{"formula": "native oxide of Co metal (wurtzite CoO(0001) model, 5.7 bridging OH groups per nm²)", "case": "reaction O-[C6H11]* + MoO2Cl2 → O-MoOCl2(O[C6H11])* at a full inhibitor layer of 3-hexyne (bound by hexyne + H* → C6H11*; 2.8 per nm²), less one molecule per cell,, in-plane cell area 1.40 nm², pressure of the gas 10 Pa", "xc": "transition-state theory on rev-vdW-DF2//r2SCAN+rVV10", "remark": "not checked against measurements; an unconfirmed saddle; its electronic state is in doubt; this method nearly closes the oxide's gap; with estimated vibrations", "log10(k/s⁻¹) from the adsorbed state at 400 °C": -1.3}
{"formula": "non-crystalline Si₃N₄ with 4.3 surface NH₂ and 4.3 surface NH per square nanometer", "case": "reaction N-H* + Ru(EtCp)2 → N-Ru(EtCp)* + EtCpH (Ru(EtCp)2 = bis(ethylcyclopentadienyl)ruthenium) at a full inhibitor layer of octylphosphonic acid (bound by OctPO3H2 + NH2* → PC8H18O3* + NH3; 4.3 per nm²), less one molecule per cell,, in-plane cell area 1.16 nm², pressure of the gas 10 Pa", "xc": "transition-state theory on optB88-vdW//r2SCAN+rVV10", "remark": "not checked against measurements; from a constrained structure, not a true saddle; its edge-sharing tetrahedra may be unusually reactive; one patch of a glass that a learned potential made; the reference layer relaxed to a lower form; the slab has a lower form; with estimated vibrations", "log10(k/s⁻¹) from the adsorbed state at 250 °C": -52.1}
{"formula": "amorphous SiO₂ with 4.1×10¹⁴ OH/cm²", "case": "reaction O-[C10H23Si]* + Ru(EtCp)2 → O-Ru(EtCp)* + [C10H23Si]EtCp (Ru(EtCp)2 = bis(ethylcyclopentadienyl)ruthenium) at a full inhibitor layer of (dimethylamino)dimethyl(octyl)silane (bound by SiMe2(nOct)(NMe2) + H* → SiC10H23* + C2H7N; 2.8 per nm²), less one molecule per cell,, in-plane cell area 1.45 nm², pressure of the gas 10 Pa", "xc": "transition-state theory on rev-vdW-DF2//r2SCAN+rVV10", "remark": "not checked against measurements; from a constrained structure, not a true saddle; one patch of a glass that a learned potential made; the reference layer relaxed to a lower form; the slab has a lower form; with estimated vibrations", "log10(k/s⁻¹) from the adsorbed state at 250 °C": -42.6}
{"formula": "0.50 ML O/W(110) in the (2×1) phase (3-fold hollow sites)", "case": "reaction RuCp2 → C10H9Ru* + H* (by C-H scission, with the H going to the surface's O; RuCp2 = bis(cyclopentadienyl)ruthenium), in-plane cell area 1.13 nm², pressure of the gas 10 Pa", "xc": "transition-state theory on optB88-vdW//r2SCAN+rVV10", "remark": "r2SCAN+rVV10 missed its lab check on sticking probabilities; with estimated vibrations", "log10(k/s⁻¹) from the adsorbed state at 250 °C": 7.2}
{"formula": "hydroxylated monoclinic ZrO2(-111), with 4.5 bridging OH per nm², carrying the product of Ru(chd)(CO)3 → Ru(chd)(CO)2* + CO", "case": "reaction Ru(chd)(CO)2* + H2 → Ru(chd)(CO)(H2)* + CO, 1.33 nm² cell, gas at 10 Pa", "xc": "transition-state theory on HSE06-D3(BJ)//r2SCAN+rVV10", "remark": "not checked against measurements", "log10(k/s⁻¹) from the adsorbed state at 250 °C": -0.8}
{"formula": "bare Cu(111) surface", "case": "reaction Hf(MeCp)2Me2 → Hf(MeCp)2Me* + Me* (Hf(MeCp)2Me2 = dimethylbis(methylcyclopentadienyl)hafnium) at a full inhibitor layer of aniline (bound by aniline → C6H6N* + ½ H2; 5.4 per nm²), in-plane cell area 1.48 nm², pressure of the gas 10 Pa", "xc": "transition-state theory on optB88-vdW//r2SCAN+rVV10", "remark": "not checked against measurements; a higher saddle may lie on the way; a surface atom is drawn up, over an unknown barrier; from a constrained structure, not a true saddle; with estimated vibrations", "log10(k/s⁻¹) from the adsorbed state at 250 °C": -13.7}
{"formula": "pristine (100) surface of TiN", "case": "reaction [C6H5O3P]H* + MoCl5 → [C6H5O3P]MoCl4* + HCl at a full inhibitor layer of phenylphosphonic acid (bound by PhPO3H2 → PC6H6O3* + ½ H2; 4.5 per nm²), less one molecule per cell,, in-plane cell area 1.78 nm², pressure of the gas 10 Pa", "xc": "transition-state theory on rev-vdW-DF2//r2SCAN+rVV10", "remark": "not checked against measurements; an unconfirmed saddle; each molecule is taken to wait as the bound ion; the adsorbed precursor is ionized, so this holds only at about one per cell; with estimated vibrations", "log10(k/s⁻¹) from the adsorbed state at 400 °C": -6.2}
{"formula": "bare Ir(111) surface", "case": "reaction [C5H14NSi]* + Hf(NMe2)4 → NMe2* + [C5H14NSi]Hf(NMe2)3* (Hf(NMe2)4 = tetrakis(dimethylamido)hafnium) at a full inhibitor layer of (dimethylamino)trimethylsilane (bound by SiMe3(NMe2) → SiC5H14N* + ½ H2; 1.9 per nm²), in-plane cell area 1.59 nm², pressure of the gas 10 Pa", "xc": "transition-state theory on optB88-vdW//r2SCAN+rVV10", "remark": "not checked against measurements; with estimated vibrations", "log10(k/s⁻¹) from the adsorbed state at 250 °C": -12.0}
{"formula": "monoclinic HfO₂(001) (aminated, bridging NH₂: 3.8 nm⁻², bridging OH: 3.8 nm⁻²)", "case": "reaction Mo(CO)6 → MoC6O6* (in which its C bonds to the surface's O), in-plane cell area 1.06 nm², pressure of the gas 10 Pa", "xc": "transition-state theory on optB88-vdW//r2SCAN+rVV10", "remark": "r2SCAN+rVV10 missed its lab check on sticking probabilities; the slab has a lower form; with estimated vibrations", "log10(k/s⁻¹) from the adsorbed state at 250 °C": 5.7}
{"formula": "wurtzite-phase ZnO(0001) hydroxylated to a coverage of 5.6 bridge-bonded OH per nm²", "case": "reaction RuCp2 → Ru(C5H5)* + C5H5* (RuCp2 = bis(cyclopentadienyl)ruthenium), in-plane cell area 1.08 nm², pressure of the gas 10 Pa", "xc": "transition-state theory on rev-vdW-DF2//r2SCAN+rVV10", "remark": "this method missed its lab check on sticking probabilities; from a constrained structure, not a true saddle; the polar slab has an unscreened field; with estimated vibrations", "log10(k/s⁻¹) from the adsorbed state at 250 °C": -2.6}
{"formula": "bare Ru(0001) surface", "case": "reaction Si(OH)(OtBu)3 → Si(OH)(OtBu)2* + OtBu* (Si(OH)(OtBu)3 = tris(tert-butoxy)(hydroxy)silane) at a full inhibitor layer of butanethiol (bound by BuSH → C4H9S* + ½ H2; 5.7 per nm²), less one molecule per cell,, in-plane cell area 1.57 nm², pressure of the gas 10 Pa", "xc": "transition-state theory on optB88-vdW//r2SCAN+rVV10", "remark": "not checked against measurements; from a constrained structure, not a true saddle; with estimated vibrations", "log10(k/s⁻¹) from the adsorbed state at 250 °C": -55.5}
{"formula": "H-terminated Si(100)-(2×1), one H per surface dimer atom", "case": "reaction Si-H* + SnCl4 → Si-SnCl3* + HCl, in-plane cell area 1.18 nm², pressure of the gas 10 Pa", "xc": "transition-state theory on HSE06-D3(BJ)//r2SCAN+rVV10", "remark": "r2SCAN+rVV10 missed its lab check on sticking probabilities; an approximate top, which may be no true saddle", "log10(k/s⁻¹) from the adsorbed state at 250 °C": 1.6}